Simulation summary

Task: estimate the DFT (r2SCAN) result for the (001) surface of indium hafnium oxide In2HfO5 [Cmcm, No. 63] (thickness t = 10.7 Å).
Answer: IP 6.35 eV

Q: What does HISS give for an Al2Ga3NP4(010) slab [Cm, No. 8] (thickness t = 5.6 Å)?
A: The calculated smallest direct gap is 1.836 eV.

Q: What does DFT (PBEsol) give for PtPd5GeSi2 [Amm2]?
A: The incompressibility is 197 GPa.

Task: estimate the hybrid DFT (HSE06) result for neutral v_Ni (site 2 of 4) in lanthanum nickel silicide La2Ni9Si [Cmmm, No. 65] (vs. pure elements, 36 atoms/cell) (remark: doubtful: it includes the strain energy of another functional's geometry).
Answer: formation energy 1.48 eV